- gas-phase reaction CoOBr⁻ → CoO + Br⁻: ωB97M-V//ωB97X-D3(BJ) (remark: not checked against measurements) energy change on dissociation at 0 K 3.05 eV
- gas-phase dissociation InCl2(Me-amd)⁺ → InCl2 + Me-amd⁺ (rearranged), Me-amd: N,N'-dimethylacetamidinato: ωB97M-V//ωB97X-D3(BJ) (remark: not checked against measurements) energy change on dissociation at 0 K 3.61 eV
- gas-phase fragmentation reaction [BH₂(PH₃)]⁺ → [PH₃]⁺ + BH₂: ωB97M-V//ωB97X-D3(BJ) (remark: not checked against measurements) energy change on dissociation at 0 K 4.70 eV
- the gas-phase dissociation ZnEt(OtBu)⁻ → ZnEt⁻ + OtBu: ωB97M-V//ωB97X-D3(BJ) (remark: not checked against measurements; the ion is at best metastable) energy change on dissociation at 0 K 2.86 eV
- gas-phase dissociation CoH(chd)⁺ (rearranged) → CoH + chd⁺, chd: 1,3-cyclohexadiene: ωB97M-V//ωB97X-D3(BJ) (remark: not checked against measurements; spin-contaminated) energy change on dissociation at 0 K 2.74 eV
- the gas-phase dissociation SiH2(thf)⁻ (in loosely held pieces) → SiH(thf)⁻ (as loosely held pieces) + H, thf: tetrahydrofuran: ωB97M-V//ωB97X-D3(BJ) (remark: not checked against measurements) energy change on dissociation at 0 K 3.15 eV
- gas-phase dissociation SbH2(tBu)⁺ → SbH2⁺ + tBu: ωB97M-V//ωB97X-D3(BJ) (remark: not checked against measurements) energy change on dissociation at 0 K 2.49 eV
- gas-phase dissociation MoCl(OEt)⁻ → MoCl + OEt⁻: ωB97M-V//ωB97X-D3(BJ) (remark: not checked against measurements) energy change on dissociation at 0 K 3.37 eV